Calculated properties

Nb<sub>3</sub>MnS<sub>6</sub> (space group P6<sub>3</sub>22, No. 182), (10-10) facet, terminated by half a plane of Nb<sub>2</sub>S<sub>4</sub> over MnNb<sub>2</sub>S<sub>4</sub> by r2SCAN => electron work function 4.5 eV
Cs<sub>3</sub>CoN<sub>6</sub>O<sub>12</sub> (space group Fm-3, No. 202), (100) facet, terminated by half a plane of Cs over 2 O by r²SCAN+U => occupied surface-state energy referenced to the valence band top 0.12 eV, directionally averaged tensile surface stress 0.1 N/m
α-FeSO<sub>4</sub> (space group Cmcm, No. 63), (110) facet, terminated by half a plane of Fe over O by r²SCAN+U => surface relaxation Δz of the outer Fe atoms (relative to the slab center, outward positive) -1.00 Å
K<sub>2</sub>Mg(CO<sub>3</sub>)<sub>2</sub>·4H<sub>2</sub>O (space group P2<sub>1</sub>/c, No. 14), (100) facet, terminated by H over O by r²SCAN+rVV10 => occupied surface-state energy referenced to the valence band top 0.22 eV, directionally averaged tensile surface stress 0.0 N/m
NiCa<sub>4</sub>O<sub>6</sub> (space group R-3c, No. 167) by r2SCAN => cell volume per atom 12 Å3/atom
InCuSrS<sub>3</sub> (space group P2<sub>1</sub>/m, No. 11), Cu on the In site (Cu<sub>In</sub>), optimal growth conditions for forming the defect by r²SCAN with HSE06 band edges (remark: further charges may be stable) => ΔE<sub>f</sub>(q = -2) with the Fermi energy at the VBM 2.05 eV, ΔE<sub>f</sub>(q = -4) with the Fermi energy at the VBM 6.20 eV
MgSrB<sub>2</sub>O<sub>5</sub> (space group P2<sub>1</sub>/c, No. 14), Mg on the Sr site (Mg<sub>Sr</sub>) by DD-RSH-CAM => double donor level (+1/+2) above E<sub>v</sub> 1.72 eV, double donor level (+1/+2) below E<sub>c</sub> 7.27 eV, donor level (0/+1) above E<sub>v</sub> 2.45 eV, donor level (0/+1) below E<sub>c</sub> 6.54 eV, transition level (-2/0) above E<sub>v</sub> 7.55 eV, transition level (-2/0) below E<sub>c</sub> 1.44 eV
anosovite-type Ta<sub>3</sub>N<sub>5</sub>, Co at the Ta position (Co<sub>Ta</sub>), Wyckoff 4c, x = 0, y = 0.2, z = 0.25, at equilibrium with the competing phases the host would decompose into by r²SCAN with HSE06 band edges (remark: further charges may be stable) => ΔE<sub>f</sub>(q = -4) with the Fermi energy at the VBM 11.12 eV
Sc0.5Ca0.5Si (space group Cmcm), random alloy by r2SCAN => alloy mixing energy E<sub>mix</sub> 85.3 meV atom⁻¹, mixing enthalpy interaction parameter 0.683 eV per shared site, volumetric mass density 2.84 g cm⁻³, excess volume over the linear Vegard interpolation between end members -0.8 %
Sn0.939Si0.061Se2 (space group P-3m1), random alloy by r²SCAN+rVV10 => cell volume per atom 26 Å3/atom
CuAu-ordered Ga<sub>2</sub>SbAs, O at the As position (O<sub>As</sub>), optimal growth conditions for forming the defect by r²SCAN+rVV10 with HSE06 band edges (remark: further charges may be stable) => energy of defect formation with the Fermi level at the gap centre 2.56 eV
WScN<sub>3</sub> (space group R3c, No. 161), (11-20) facet, terminated by half a plane of N over half a plane of N and N by r2SCAN => surface relaxation Δz of the outer N atoms (relative to the slab center, outward positive) -0.55 Å